Simulation summary

[r²SCAN] Rh2CuGa (Fm-3m): unscreened Drude plasma energy = 6.13 eV, energy of the lowest plasmon mode = 16.77 eV, localised surface plasmon Q factor (−ε1/ε2) for 633 nm light = 0.10, solar absorptance of an opaque sample = 38 %, visible light transmittance of a 10 nm film = 25 %, mean imaginary part of the interband dielectric function from 800 to 2500 nm = 25
[r²SCAN] V₂Rh₃In (P4/mmm): real part of the dielectric function at 633 nm = 1.6, absorptive part ε2 of the complex permittivity for 633 nm light = 31